Simulation summary

L21 GaPd2Sc by the RPA on formation and cohesion (on r2SCAN's orbitals) => RPA cohesive energy 4.36 eV per atom, formation energy from exact exchange plus RPA correlation (EXX+RPA) -0.905 eV per atom